{"formula": "orthorhombic Mn2CoSi3", "sg": "Cmmm", "xc": "r2SCAN meta-GGA", "remark": "not the ground state", "DOS within ~0.2 eV of E_F [states/eV per atom]": 0.423, "spin polarisation of the electronic states near the Fermi level [%]": -49.90, "maximum site-projected spin moment [μB]": 2.114}
{"formula": "orthorhombic BiNO2F6", "sg": "Cmmm", "xc": "r2SCAN+D3(BJ)", "CBM effective mass [m_0]": 0.92}
{"formula": "tetragonal Ca2NiAu3Ga4", "sg": "P-4m2", "case": "+2.4% biaxial strain in the (100) plane", "xc": "DFT-LDA", "DOS within ~0.2 eV of E_F [states/eV per atom]": 0.487}
{"formula": "orthorhombic CF3I", "sg": "Cmce", "case": "at 1 GPa", "xc": "HSE06+D3(BJ)", "CBM effective mass [m_0]": 6.16}
{"formula": "monoclinic Y2ZnMnO6", "sg": "C2/m", "case": "spins alternating (001) planes", "xc": "GGA-PBEsol", "maximum site-projected spin moment [μB]": 2.395, "E − E_FM (FM-initialized reference) [meV per Mn atom]": -2.74}
{"formula": "tetragonal MnNi2Ga3", "sg": "P4/mmm", "xc": "HSE06 hybrid DFT", "remark": "not the ground state", "cell volume per atom [Å3/atom]": 13.0}
{"formula": "tetragonal Mg4Pt3Al", "sg": "P4/mmm", "xc": "PET-OMat-S (machine-learned potential)", "Hill-averaged shear modulus G_H [GPa]": 49.17, "VRH Young's modulus [GPa]": 127.4, "elastic stiffness coefficient c11 [GPa]": 151.4, "elastic stiffness coefficient c12 [GPa]": 80.62, "elastic stiffness coefficient c13 [GPa]": 83.86, "elastic stiffness coefficient c33 [GPa]": 135.4}
{"formula": "tetragonal CsBe4As3", "sg": "P4/mmm", "xc": "LDA (VWN)", "computed E_g^dir [eV]": 0.725}